Simulation summary

1. La3SrSi8 (#21): DFT (PBEsol) (remark: doubtful: it includes the strain energy of another functional's geometry) energy of mixing from SrSi2 and LaSi2 in the I41/amd structure 2.287 meV/atom